First-principles data

We ran HSE06 hybrid DFT on Mg5S4Se in I4/mmm and found that its unit-cell parameter a is 3.716 angstrom, its c-axis length is 26.23 angstrom, its theoretical density is 3.014 g/cc, its mean nearest-neighbor separation is 2.581 angstrom and its shortest interatomic distance d$_{min}$ is 2.557 angstrom.
When a neutral Ga interstitial in Al$_4$GaRhSc in P4/mmm (28 atoms per supercell) is calculated with DFT (PBEsol) (remark: doubtful: a label or description may not fit the structure that was computed), the density of states N(E) averaged over approximately E$_F$ ± 0.4 eV is 0.377 states/eV per atom.
We ran PBEsol+D3(BJ) on Ge$_3$SnSiC$_3$ in Cm (remark: doubtful: it includes the strain energy of another functional's geometry) and found that its formation energy referenced to the Fmm2 phases of Ge$_3$Si$_2$C$_3$ and Ge$_3$Sn$_2$C$_3$ is -12.22 meV per atom.
We ran DFT (PBEsol) on a neutral S vacancy (site 1 of 2) in Y$_8$CP$_3$S$_4$ in R$\bar{3}$m (relative to the pure elements, supercell of 32 atoms) and found that its formation enthalpy is 4.5 eV.
When Pd$_6$SiSb$_2$ in P$\bar{6}$2m is calculated with r2SCAN+SOC (remark: doubtful: it includes the strain energy of another functional's geometry), the formation energy from the elements is -0.5 eV atom⁻¹.
We ran r2SCAN+D3(BJ)-ATM on a Bi-for-Sn substitution in antiperovskite SnCa$_3$O (substitution level 1/8) (remark: doubtful) and found that its net μ$_{spin}$ per cell is 0.400 Bohr magnetons and its highest spin moment of any atom is 0.007 Bohr magnetons.
We ran r2SCAN meta-GGA on Lu substituting for Sc in BaScAu in P4/nmm (1 in 8) and found that its density of states N(E) averaged over approximately E$_F$ ± 0.4 eV is 1.249 states/eV per atom.
When the (100) face of Ga$_2$Cu$_2$Y in P4/nmm (thickness t = 6.1 Å) is calculated with r2SCAN meta-GGA, the WF is 3.9 eV.